Calculated properties

At the DFT-HSE06 level, Tl4Au6Se5 (space group P31m) shows a computed min. direct gap of 1.70 eV and a computed band gap including spin-orbit coupling of 1.42 eV.
At the HSE06 with spin-orbit coupling level, BiOS (space group I4/mmm) shows a minimum direct gap minus fundamental gap from HSE06 with spin-orbit coupling of 0.62 eV and a spin–orbit lowering of the HSE06 gap E$_g$ of 0.16 eV.